Relaxed structures from a DFT study of Al(CH3)2F adsorbed on Al-terminated NiAl(100)

They can include metastable forms and reference structures, such as a clean host or a free molecule. Learned potentials proposed many of the starting structures, and made any amorphous part.

A slab (Al49C2FH6Ni36), relaxed in rev-vdW-DF2 with the first 48 atoms held:
94
Lattice="10.3862 0 0 -3.9947 9.5872 0 0 0 27.5" pbc="T T F"
Al 1.997 0.4 6
Al 5.992 1.198 6
Al -0.399 1.997 6
Al 3.595 2.796 6
Al 7.59 3.595 6
Al 1.198 4.394 6
Al 5.193 5.193 6
Al -1.198 5.992 6
Al 2.796 6.791 6
Al 6.791 7.59 6
Al 0.399 8.389 6
Al 4.394 9.188 6
Ni 0 0 7.44
Ni 3.995 0.799 7.44
Ni 7.989 1.598 7.44
Ni 1.598 2.397 7.44
Ni 5.593 3.196 7.44
Ni -0.799 3.995 7.44
Ni 3.196 4.794 7.44
Ni 7.19 5.593 7.44
Ni 0.799 6.392 7.44
Ni 4.794 7.19 7.44
Ni -1.598 7.989 7.44
Ni 2.397 8.788 7.44
Al 1.997 0.4 8.881
Al 5.992 1.198 8.881
Al -0.399 1.997 8.881
Al 3.595 2.796 8.881
Al 7.59 3.595 8.881
Al 1.198 4.394 8.881
Al 5.193 5.193 8.881
Al -1.198 5.992 8.881
Al 2.796 6.791 8.881
Al 6.791 7.59 8.881
Al 0.399 8.389 8.881
Al 4.394 9.188 8.881
Ni 0 0 10.321
Ni 3.995 0.799 10.321
Ni 7.989 1.598 10.321
Ni 1.598 2.397 10.321
Ni 5.593 3.196 10.321
Ni -0.799 3.995 10.321
Ni 3.196 4.794 10.321
Ni 7.19 5.593 10.321
Ni 0.799 6.392 10.321
Ni 4.794 7.19 10.321
Ni -1.598 7.989 10.321
Ni 2.397 8.788 10.321
Al -1.199 5.991 11.736
Al 6.797 7.61 11.742
Al 2.003 0.415 11.778
Al 6.005 1.204 11.781
Al -0.409 1.998 11.787
Al 3.593 2.794 11.782
Al 7.552 3.577 11.777
Al 1.193 4.366 11.759
Al 5.186 5.172 11.768
Al 2.816 6.789 11.77
Al 0.419 8.403 11.772
Al 4.397 9.209 11.781
Ni -1.581 8.009 13.146
Ni 4.012 0.823 13.228
Ni -0.88 4.014 13.197
Ni 7.193 5.628 13.169
Ni 0.806 6.363 13.158
Ni 4.863 7.2 13.19
Ni 0.045 0.019 13.254
Ni 1.633 2.363 13.293
Ni 3.183 4.746 13.262
Ni 2.391 8.798 13.287
Ni 7.971 1.607 13.361
Ni 5.505 3.147 13.359
Al -0.38 2.027 14.617
Al 7.545 3.654 14.606
Al 1.122 4.409 14.553
Al 5.217 5.235 14.571
Al -1.219 6.01 14.581
Al 2.83 6.765 14.58
Al 6.855 7.605 14.61
Al 0.384 8.239 14.639
Al 4.438 9.148 14.594
Al 2.056 0.343 14.748
Al 5.977 1.158 14.676
Al 3.515 2.825 14.833
F 5.552 0.986 16.451
C 3.459 3.193 16.818
Al -0.058 9.581 16.766
H 3.317 4.279 16.952
H 2.615 2.695 17.325
H 4.388 2.929 17.345
C -0.24 9.551 18.715
H -1.13 8.979 19.017
H 3.664 0.98 19.127
H 0.642 9.077 19.173

A slab (Al49C2FH6Ni36), relaxed in rev-vdW-DF2 with the first 48 atoms held:
94
Lattice="10.3862 0 0 -3.9947 9.5872 0 0 0 27.5" pbc="T T F"
Al 1.997 0.4 6
Al 5.992 1.198 6
Al -0.399 1.997 6
Al 3.595 2.796 6
Al 7.59 3.595 6
Al 1.198 4.394 6
Al 5.193 5.193 6
Al -1.198 5.992 6
Al 2.796 6.791 6
Al 6.791 7.59 6
Al 0.399 8.389 6
Al 4.394 9.188 6
Ni 0 0 7.44
Ni 3.995 0.799 7.44
Ni 7.989 1.598 7.44
Ni 1.598 2.397 7.44
Ni 5.593 3.196 7.44
Ni -0.799 3.995 7.44
Ni 3.196 4.794 7.44
Ni 7.19 5.593 7.44
Ni 0.799 6.392 7.44
Ni 4.794 7.19 7.44
Ni -1.598 7.989 7.44
Ni 2.397 8.788 7.44
Al 1.997 0.4 8.881
Al 5.992 1.198 8.881
Al -0.399 1.997 8.881
Al 3.595 2.796 8.881
Al 7.59 3.595 8.881
Al 1.198 4.394 8.881
Al 5.193 5.193 8.881
Al -1.198 5.992 8.881
Al 2.796 6.791 8.881
Al 6.791 7.59 8.881
Al 0.399 8.389 8.881
Al 4.394 9.188 8.881
Ni 0 0 10.321
Ni 3.995 0.799 10.321
Ni 7.989 1.598 10.321
Ni 1.598 2.397 10.321
Ni 5.593 3.196 10.321
Ni -0.799 3.995 10.321
Ni 3.196 4.794 10.321
Ni 7.19 5.593 10.321
Ni 0.799 6.392 10.321
Ni 4.794 7.19 10.321
Ni -1.598 7.989 10.321
Ni 2.397 8.788 10.321
Al 1.997 0.408 11.743
Al 6.027 1.217 11.758
Al -0.418 1.995 11.767
Al 3.602 2.821 11.774
Al 7.58 3.581 11.771
Al 1.213 4.419 11.77
Al 5.18 5.175 11.782
Al -1.224 5.998 11.758
Al 2.799 6.788 11.793
Al 6.776 7.583 11.772
Al 0.417 8.378 11.761
Al 4.403 9.157 11.795
Ni 4.043 0.81 13.101
Ni 1.601 2.392 13.15
Ni -1.588 8.039 13.146
Ni -0.796 4.034 13.175
Ni 0.047 0.029 13.267
Ni 8.027 1.523 13.326
Ni 5.554 3.214 13.32
Ni 7.114 5.554 13.277
Ni 0.743 6.414 13.272
Ni 4.834 7.065 13.308
Ni 2.345 8.834 13.268
Ni 3.222 4.788 13.351
Al 7.643 3.575 14.549
Al 2.065 0.424 14.639
Al 6.008 1.228 14.619
Al -0.354 2.042 14.612
Al 1.176 4.388 14.598
Al -1.263 6.008 14.591
Al 2.751 6.836 14.585
Al 6.858 7.615 14.575
Al 4.427 9.087 14.598
Al 3.501 2.732 14.682
Al 0.311 8.386 14.707
Al 5.188 5.142 14.866
F 5.704 1.141 16.416
Al 3.864 0.714 16.65
C 5.236 5.172 16.862
H 5.889 5.973 17.246
H 5.611 4.215 17.265
H 4.228 5.332 17.279
C 3.645 0.738 18.599
H 2.612 0.486 18.882
H 3.876 1.735 19.006
H 4.318 0.011 19.079

A slab (Al49C2FH6Ni36), relaxed in rev-vdW-DF2 with the first 48 atoms held:
94
Lattice="10.3862 0 0 -3.9947 9.5872 0 0 0 27.5" pbc="T T F"
Al 1.997 0.4 6
Al 5.992 1.198 6
Al -0.399 1.997 6
Al 3.595 2.796 6
Al 7.59 3.595 6
Al 1.198 4.394 6
Al 5.193 5.193 6
Al -1.198 5.992 6
Al 2.796 6.791 6
Al 6.791 7.59 6
Al 0.399 8.389 6
Al 4.394 9.188 6
Ni 0 0 7.44
Ni 3.995 0.799 7.44
Ni 7.989 1.598 7.44
Ni 1.598 2.397 7.44
Ni 5.593 3.196 7.44
Ni -0.799 3.995 7.44
Ni 3.196 4.794 7.44
Ni 7.19 5.593 7.44
Ni 0.799 6.392 7.44
Ni 4.794 7.19 7.44
Ni -1.598 7.989 7.44
Ni 2.397 8.788 7.44
Al 1.997 0.4 8.881
Al 5.992 1.198 8.881
Al -0.399 1.997 8.881
Al 3.595 2.796 8.881
Al 7.59 3.595 8.881
Al 1.198 4.394 8.881
Al 5.193 5.193 8.881
Al -1.198 5.992 8.881
Al 2.796 6.791 8.881
Al 6.791 7.59 8.881
Al 0.399 8.389 8.881
Al 4.394 9.188 8.881
Ni 0 0 10.321
Ni 3.995 0.799 10.321
Ni 7.989 1.598 10.321
Ni 1.598 2.397 10.321
Ni 5.593 3.196 10.321
Ni -0.799 3.995 10.321
Ni 3.196 4.794 10.321
Ni 7.19 5.593 10.321
Ni 0.799 6.392 10.321
Ni 4.794 7.19 10.321
Ni -1.598 7.989 10.321
Ni 2.397 8.788 10.321
Al 1.996 0.398 11.78
Al 5.981 1.183 11.776
Al -0.398 2.007 11.766
Al 3.598 2.772 11.775
Al 7.592 3.598 11.754
Al 1.208 4.402 11.768
Al 5.201 5.198 11.766
Al -1.191 6.003 11.787
Al 2.796 6.789 11.78
Al 6.795 7.602 11.768
Al 0.402 8.393 11.771
Al 4.371 9.181 11.775
Ni 10.327 0.024 13.249
Ni 7.983 1.612 13.21
Ni 5.608 3.196 13.21
Ni -0.803 4.025 13.228
Ni 3.241 4.748 13.249
Ni 7.221 5.601 13.228
Ni 3.999 0.744 13.334
Ni 1.592 2.412 13.252
Ni 0.776 6.419 13.274
Ni 4.81 7.191 13.252
Ni -1.563 7.978 13.275
Ni 2.344 8.771 13.334
Al 1.938 0.409 14.583
Al 6.018 1.238 14.611
Al -0.424 2.034 14.613
Al 3.612 2.769 14.621
Al 7.591 3.596 14.61
Al 1.202 4.414 14.584
Al 5.237 5.185 14.613
Al 2.828 6.74 14.583
Al 6.808 7.601 14.584
Al 4.363 9.193 14.621
Al 0.382 8.362 14.708
Al -1.235 5.935 14.782
F 0.311 8.257 16.509
Al -0.665 6.781 17.257
H 1.612 5.552 17.629
H -2.688 8.395 17.63
C 0.704 5.741 18.226
C -2.159 7.633 18.226
H 0.31 4.759 18.536
H 7.478 6.887 18.537
H 1.02 6.269 19.142
H -1.796 8.131 19.142

A slab (Al49C2FH6Ni36), relaxed in rev-vdW-DF2 with the first 48 atoms held:
94
Lattice="10.3862 0 0 -3.9947 9.5872 0 0 0 27.5" pbc="T T F"
Al 1.997 0.4 6
Al 5.992 1.198 6
Al -0.399 1.997 6
Al 3.595 2.796 6
Al 7.59 3.595 6
Al 1.198 4.394 6
Al 5.193 5.193 6
Al -1.198 5.992 6
Al 2.796 6.791 6
Al 6.791 7.59 6
Al 0.399 8.389 6
Al 4.394 9.188 6
Ni 0 0 7.44
Ni 3.995 0.799 7.44
Ni 7.989 1.598 7.44
Ni 1.598 2.397 7.44
Ni 5.593 3.196 7.44
Ni -0.799 3.995 7.44
Ni 3.196 4.794 7.44
Ni 7.19 5.593 7.44
Ni 0.799 6.392 7.44
Ni 4.794 7.19 7.44
Ni -1.598 7.989 7.44
Ni 2.397 8.788 7.44
Al 1.997 0.4 8.881
Al 5.992 1.198 8.881
Al -0.399 1.997 8.881
Al 3.595 2.796 8.881
Al 7.59 3.595 8.881
Al 1.198 4.394 8.881
Al 5.193 5.193 8.881
Al -1.198 5.992 8.881
Al 2.796 6.791 8.881
Al 6.791 7.59 8.881
Al 0.399 8.389 8.881
Al 4.394 9.188 8.881
Ni 0 0 10.321
Ni 3.995 0.799 10.321
Ni 7.989 1.598 10.321
Ni 1.598 2.397 10.321
Ni 5.593 3.196 10.321
Ni -0.799 3.995 10.321
Ni 3.196 4.794 10.321
Ni 7.19 5.593 10.321
Ni 0.799 6.392 10.321
Ni 4.794 7.19 10.321
Ni -1.598 7.989 10.321
Ni 2.397 8.788 10.321
Al 5.977 1.182 11.734
Al -0.393 2.023 11.743
Al 7.609 3.623 11.748
Al 4.374 9.166 11.737
Al 1.993 0.385 11.762
Al 3.589 2.798 11.758
Al 1.2 4.418 11.786
Al 5.202 5.205 11.764
Al -1.181 6 11.798
Al 2.774 6.776 11.82
Al 6.804 7.583 11.771
Al 0.399 8.362 11.785
Ni 7.987 1.589 13.106
Ni 5.622 3.195 13.128
Ni 10.319 0.024 13.155
Ni 3.98 0.785 13.235
Ni 1.6 2.368 13.221
Ni 4.814 7.19 13.221
Ni 2.372 8.777 13.241
Ni -0.796 4.03 13.295
Ni 3.211 4.79 13.281
Ni 7.207 5.607 13.308
Ni -1.583 7.99 13.3
Ni 0.811 6.385 13.521
Al 6.037 1.241 14.537
Al 1.913 0.421 14.596
Al -0.462 1.973 14.574
Al 3.67 2.757 14.583
Al 7.575 3.531 14.577
Al 1.248 4.236 14.604
Al 5.222 5.149 14.621
Al 6.756 7.661 14.599
Al 4.366 9.226 14.593
Al -1.269 5.998 14.698
Al 0.389 8.52 14.671
Al 2.968 6.832 14.763
Al 0.893 6.453 16.183
F 1.173 4.56 16.403
C 0.464 8.567 16.825
H -1.66 5.048 16.909
C -1.108 6.003 16.905
H -0.487 9.121 16.95
H 1.307 9.261 16.956
H -1.786 6.827 17.166
H 0.502 7.935 17.739
H -0.454 5.863 17.796
